First-principles data

When an O atom (neighbours Ga at 1.89 Å (which has 3 O), Ga at 2.03 Å (5 O), In at 2.29 Å (6 O); 2.49 Å from the defect) at an O vacancy (charge +1; the missing O was bonded to 3 Ga; nearest metals Ga at 1.6 Å, Ga at 1.8 Å, Ga at 2.1 Å, Ga at 3.2 Å and Ga at 3.9 Å) in amorphous In-Ga oxide (In:Ga = 1:5) is calculated with HSE06 on r2SCAN geometries (remark: a learned potential made the glass; this form is never the stable one in HSE06), the atomic s spin population ρs in the PAW sphere is 0.006 electrons and the p contribution to the atom's net spin in its projector augmented-wave (PAW) sphere is 0.070 electrons.
When the 54 Zn atoms in amorphous InZnO_x (In/Zn = 1/3) (pristine structure from quench run 1) is calculated with r2SCAN with semicore states (remark: such values missed their lab check; a learned potential made the glass), the average magnitude of the ⁶⁷Zn quadrupole coupling constant C_Q over all Zn atoms is 21.6 MHz, the mean absolute ⁶⁷Zn C_Q of the 48 ZnO4 sites is 21.7 MHz and the mean absolute ⁶⁷Zn C_Q of the 5 ZnO5 sites is 13.7 MHz.
We ran r2SCAN+rVV10 on the reaction AsH3(g) → AsH2* + H* (dissociative adsorption) at the two atoms of one dimer (bare Si and bare Si) on clean Si0.25Ge0.75(001)-(2×1), coherently strained to the Si lattice constant (−3.0%) (cell cross-section 2.36 nm² parallel to the surface) (remark: this method missed its lab check on barriers; one random arrangement of the alloy) and found that its activation energy from the adsorbed state is 0.58 eV, its ΔE‡ measured from the infinitely separated reactants is -0.35 eV and its barrier for the reverse reaction is 2.09 eV.
We ran r2SCAN-D4//ωB97X-D3(BJ) on the reactant complex of the gas-phase ligand exchange NbI5 + BH3 → NbHI4 + BH2I (singlet) (remark: not checked against measurements) and found that its 298 K enthalpy referenced to the isolated reactants is -36.0 kJ/mol.
When the gas-phase reaction InH2F → InH + HF is calculated with ωB97M-V//PBE0-D3(BJ) (remark: not checked against measurements), the reaction enthalpy at 298 K is 83.6 kJ/mol, the reaction Gibbs free energy at 298 K and 1 bar is 49 kJ/mol, the reaction Gibbs free energy at 500 K and 1 bar is 25 kJ/mol and the reaction Gibbs free energy at 700 K and 1 bar is 2 kJ/mol.
When the reaction HfCl4 → HfCl3* + Cl* at a full inhibitor layer of 1,3-dimethylimidazol-2-ylidene (bound by IMe → C5H7N2* + ½ H2; 3.4 per nm²) on bare (110) face of tungsten (cell footprint 1.48 nm²) is calculated with optB88-vdW//r2SCAN+rVV10 (remark: not checked against measurements; the inhibitors move aside, over an unknown barrier), the adsorbed-product state energy with respect to the isolated reactants is -0.30 eV.
When a single H substituting for one O in amorphous In–Zn oxide of composition In:Zn = 1:5 (site average) is calculated with DFT (r2SCAN) (remark: a learned potential made the glass; not checked against measurements; in r2SCAN it would probably ionise first at some sites), the min. single-hop energy barrier for hydroxyl formation from H bound to metal, charge state +1 is 1.26 eV.
We ran r2SCAN on HSE06 geometries on a vacancy of Si in 4H-SiC (space group P63mc) (4H polytype, charge -3, spin 1/2, on the quasi-cubic site of Si, about Cs symmetry, nucleus: C with 3 Si at 1.78 to 1.79 Å, 3.39 Å from the atom with the most spin) and found that its local spin population from Voronoi analysis is 0.015 electrons.
When Co adatom on a free-standing 1H-WSe2 monolayer with a V_Se2 column vacancy (top and bottom Se of the same column missing) is calculated with rev-vdW-DF2 on r2SCAN+rVV10 geometries (remark: not checked against measurements), the cross-layer diffusion barrier starting at the landing site is 1.29 eV.
We ran rev-vdW-DF2//r2SCAN+rVV10 on the etch step (*Si)2(*SiCl)Si• + CH3Cl(g) → (*Si)2(*SiCl)SiCl + CH3(g) (the dangling bond taking Cl from CH3Cl) on Si(100)-(2×1), with one Cl on each dimer atom (1.18 nm² cell) (remark: r2SCAN+rVV10 missed its lab check on barriers; semilocal DFT tends to lower or remove radicals' barriers) and found that its activation energy from the adsorbed state is 0.21 eV, its relative energy of the transition state, with the separated reactants as zero is -0.07 eV, its barrier for the reverse step, starting from the adsorbed products is 0.36 eV and its overall energy barrier, desorption included (largest energy rise from any state to any later state) is 0.21 eV.
We ran rev-vdW-DF2 on Al(CH3CH(CH2)CH3)Cp adsorbed on Al/Sc-terminated Al3Sc(111) and found that its Bader charge on the adsorbate (net) is -0.39 e, its Δφ on adsorption at 2.03 nm² per adsorbate is -0.30 eV and its highest-frequency harmonic mode of the adsorbate is 3130 cm-1.
When the etch step (*O)SiF3 + HF(g) + H2O(g) → *OH + H2O(g) + SiF4(g) (HF breaking the last Si-O back bond, with H2O as the proton's relay; once the site has reacted with 2 HF) on amorphous SiO2 terminated with free OH groups at 1.4 per nm² (Si site with initial Si-F bond lengths of 1.56, 1.57 and 1.58 Å and Si-O of 1.59 Å, cleavage of the 1.59 Å bond, 1.45 nm² surface cell) is calculated with r2SCAN+rVV10 (remark: one patch of a glass that a learned potential made; one site of one small amorphous model; the saddle covers only a later part of the step; the surface is metastable, as it has a lower form), the zero-point energy correction to the TS energy with respect to the isolated reactants is 0.15 eV.
When the reaction Zn(OH)2* → Zn vacancy + Zn(OH)2(g) at a top Zn atom (originally bonded to 4 F and 1 O) on fluorinated wurtzite ZnO(10-10), with 11.9 F per nm² (1.34 nm² cell) is calculated with HSE06-D3(BJ)//r2SCAN+rVV10 (remark: not checked against measurements; the surface is metastable, as it has a lower form), the desorption energy (E_des) of the etch product is 3.16 eV.
When a Zn atom (bonded to 4 O; 3.97 Å from the defect) at interstitial H (charge -1; as a hydroxyl; nearest metals Ga at 2.3 Å, Zn at 2.4 Å, Zn at 2.7 Å, Ga at 2.8 Å and In at 2.9 Å) in amorphous InGaZnO4 of low density (5.53 g/cm³) is calculated with DFT (r2SCAN) (remark: not checked against measurements; a learned potential made the glass; metals trap two of the electrons, and in HSE06 such forms are almost never as stable as charge +1; without the cell's charged background, about 0.2 eV higher per unit of positive charge; with the core hole its sign may differ), the Zn 1s binding energy shift without final-state effects, relative to the Zn average in the defect-free film is -0.41 eV and the ΔEB(Zn 1s, initial state) with respect to the same site in the defect-free cell is -0.59 eV.
When the step from cyclo[C(CHCH)CHCHCHCHCH]* and O* (initial state) to cyclo[C(CHCH)CCHCHCHCH]* and OH* (final state) on the Mo(321) facet is calculated with harmonic transition-state theory on RPBE//rev-vdW-DF2 (remark: the barrier may be too low, as DFT didn't follow the whole path; a lower minimum lies just before the saddle), the base-10 logarithm of the per-site forward rate constant in s⁻¹ at 200 °C and unit coverages is -0.7, the base-10 logarithm of the per-site forward rate constant in s⁻¹ at 300 °C and unit coverages is 1.7 and the base-10 logarithm of the per-site forward rate constant in s⁻¹ at 400 °C and unit coverages is 3.3.
When the reactant-complex minimum on the gas-phase potential energy surface for HN(CH3)2 + cyclo[OSiH2OSiH2OSiH2OSiH2] → CH3N(CH3)SiH2OSiH2OSiH2OSiH2OH (singlet; second reactant: a molecular model of a siloxane ring of four Si; surface modeled: silica) is calculated with PBE0-D3(BJ)//ωB97X-D3(BJ) (remark: not checked against measurements), the 298 K enthalpy referenced to the isolated reactants is -31.7 kJ/mol.
When the gas-phase dissociation SiHBr3 → SiBr3 + H is calculated with B2GP-PLYP-D3(BJ)//ωB97X-D3(BJ) (remark: not checked against measurements), the bond dissociation energy at 0 K is 3.62 eV.
We ran PBE0-D3(BJ)/SMD//B3LYP-D4 on the aqueous cleavage of the Si-N bond of Si(OH)3-NH2 (a cluster model of silicon nitride) by NH2OH (by its O) (3 further explicit waters, etchant at 1 mol/L, associative path) (remark: this method missed its lab check) and found that its G_rel of the reactant complex (RC) at 25 °C, with the infinitely separated reactants set to zero is 15.0 kJ/mol, its free energy of the Si–O bond-forming transition state TS1 relative to the isolated reactants at 25 °C is 46.1 kJ/mol, its ΔG(INT1, adduct) at 25 °C relative to separated reactants is 18.7 kJ/mol, its second-intermediate free energy referenced to the free reactants (adduct, 25 °C) is -0.4 kJ/mol, its relative Gibbs energy of TS3 (Si-N scission, 25 °C, separated reactants = 0) is 22.6 kJ/mol and its ΔG of the product complex vs. separated reactants (25 °C) is -25.8 kJ/mol.
When the reaction Sc* + F* + HCl(g) → ScCl* + HF(g) at a top Sc atom (originally bonded to 5 F) on fivefold site on the (100) surface of ScF3 (simulation cell with a 1.62 nm² cross-section parallel to the surface) is calculated with HSE06-D3(BJ)//r2SCAN+rVV10 (remark: not checked against measurements), the ΔE of ligand uptake is 0.04 eV.
We ran DFT (r2SCAN) on interstitial rhodium in monoclinic HfO2 (space group P2_1/c) (spin magnetic moments of 0 and 1 μB in charge states +3 and +2, respectively) (remark: a lower electronic state was found; from an extrapolated curve; such barriers missed their lab check, and real ones can be far lower) and found that its classical electron trapping barrier from configuration-coordinate potential energy curves, defect charge +3 before capture is 0.74 eV.
When an intermediate complex in the gas-phase insertion reaction of SiHCl3 with SiH2 forming SiH3SiCl3 (singlet, both breaking and forming bonds present) is calculated with ωB97M-V//ωB97X-D3(BJ) (remark: not checked against measurements), the 298 K enthalpy referenced to the isolated reactants is -69.0 kJ/mol.
When the removal of one surface atom as InF3(g) on initially bare InP(110), after adsorbing 6.1 HF per nm² (1.47 nm² cell) is calculated with RPBE//r2SCAN+rVV10 (remark: not checked against measurements; an upper bound), the removal energy of the most easily removed site found, with surface species providing any ligands is 3.00 eV.
We ran PBE0-D3(BJ)//ωB97X-D3(BJ) on the removal of one bromine atom from an isolated SnHBr3 molecule to leave SnHBr2 (remark: not checked against measurements) and found that its bond dissociation energy at 0 K is 3.12 eV.
We ran DFT (PBEsol) on substitutional C on the Si site at the Si-terminated CoSi2(111)/Ti(0001) coincidence interface (one solute per 0.86 nm² of interface, lattice-matched at 7:12 surface cells with a 10.9° twist, mismatch strain of -2.2% and -2.2% taken up by Ti) (remark: the same calculation in r2SCAN missed its lab check; an idealized interface, with no sites tried inside the Ti; the partner has distorted; the fracture surfaces are metastable; the interface was relaxed in a higher electronic state; a lower, rearranged form isn't counted; the conductor would break within itself first) and found that its Rice-Wang strengthening energy per solute atom (positive = strengthening, negative = embrittling), solute remaining on the CoSi2 surface is 1.47 eV.
We ran r2SCAN+rVV10 on a SrTiO3–LaAlO3 perovskite superlattice with (111) orientation (3/1 cation-layer stacking, stress-free) (remark: not checked against measurements) and found that its ΔEf w.r.t. 0.75 SrTiO3 + 0.25 LaAlO3 (both perovskite) is 23.7 meV per formula unit.
We ran a mean-field microkinetic model on optB88-vdW//rev-vdW-DF2 (worse than guessing on published processes) on thermal ALD of Ni2Si on Ni-terminated δ-Ni2Si(100) (axes b < a < c) from Ni(Me-amd)2, then Si2Cl6, then H2 (doses: 10 Pa for 2 s then 100 Pa for 10 s then 100 Pa for 10 s, with 5 s purges, Me-amd: N,N'-dimethylacetamidinate) (remark: this model missed its lab check; growth from the precursor alone may be false; the precursor already loosens a ligand as it lands; the model has no sink for the precursor's carbon, so any that stays limits growth; unlimited, CVD-like growth from an endless supply of gas, off the film's composition, with solid C favoured) and found that its net growth per cycle (GPC) of Ni at 100 °C is 500 atoms/nm², its net growth per cycle (GPC) of Si at 100 °C is 0.015 atoms/nm², its net growth per cycle (GPC) of Ni at 200 °C is 76000 atoms/nm², its net growth per cycle (GPC) of Si at 200 °C is 0.84 atoms/nm², its net growth per cycle (GPC) of Ni at 300 °C is 140000 atoms/nm² and its net growth per cycle (GPC) of Si at 300 °C is 2.2 atoms/nm².
We ran DFT (r2SCAN) on one added water molecule (whole or as two hydroxyls) in amorphous Ga2O3 (at a site beside a void where it rests at charge 0 as two hydroxyls, with O bonded to Ga at 1.88 Å, Ga at 1.95 Å, and O bonded to Ga at 1.99 Å, Ga at 2.03 Å, Fermi level at the conduction band minimum, against water vapour) (remark: a learned potential made the glass; not checked against measurements, and a related check on crystals missed; without dispersion; one site in one model; includes a lasting rearrangement of the glass) and found that its formation energy at charge 0 is -0.97 eV.
We ran scalar-relativistic ωB97M-V on the Na–Kr pair (neutral atoms, isolated) (most stable electronic state found, E = 0 for the dissociated atoms) (remark: not checked against measurements) and found that its interaction potential at an internuclear distance of 1.1 Å is 53.73 eV, its interaction potential at an internuclear distance of 1.2 Å is 38.70 eV, its interaction potential at an internuclear distance of 1.3 Å is 27.99 eV, its interaction potential at an internuclear distance of 1.4 Å is 20.11 eV, its interaction potential at an internuclear distance of 1.5 Å is 14.32 eV and its interaction potential at an internuclear distance of 1.6 Å is 10.12 eV.
We ran RPBE on rescaled r2SCAN geometries on a free-standing 0.61 nm diameter [110] nanowire of Al3Ti (space group I4/mmm) (D022 structure, 10 atoms per repeat, as Al7Ti3) (remark: this method missed its lab check on elements' work functions) and found that its work function Φ is 3.81 eV.
We ran DFT (r2SCAN) on an O atom (bonded to 2 In and 1 Zn; to 2 In and 2 Zn without the defect; 1.45 Å from the defect) at an O vacancy holding two H (charge +2; as one H on metal and a hydroxyl; the missing O was bonded to 1 In and 3 Zn; nearest metals Zn at 1.8 Å, In at 2.0 Å, Zn at 2.4 Å, Zn at 2.4 Å and In at 3.6 Å) in In-Ga-Zn oxide (amorphous, 5:1:6 metal atomic ratio) (remark: not checked against measurements; a learned potential made the glass; includes a lasting rearrangement of the glass; without the cell's charged background, about 0.2 eV higher per unit of positive charge; with the core hole its sign may differ) and found that its O 1s binding energy shift without final-state effects, relative to the O average in the defect-free film is -0.35 eV and its ΔEB(O 1s, initial state) with respect to the same site in the defect-free cell is -0.16 eV.
When the first transition state in the aqueous cleavage of the In-N bond of In(OH)2(H2O)-NHIn(OH)2(H2O) (a cluster model of InN) by H3PO4 (3 further explicit waters, etchant at 1 mol/L, a path on which the metal first binds the new group; at this point: In-O forms) is calculated with B3LYP-D4/C-PCM, the In–N distance to the leaving group is 2.147 Å, the imaginary frequency magnitude is 54 cm-1, the d(In–O) of the forming bond is 3.211 Å and the bond angle between the attacking and departing groups is 64 deg.
When Cl⁻ production by DEA to gas-phase GaFCl with GaF as the neutral fragment is calculated with ωB97M-V//ωB97X-D3(BJ) (remark: not checked against measurements), the reaction threshold energy from thermochemistry at 0 K is -1.79 eV.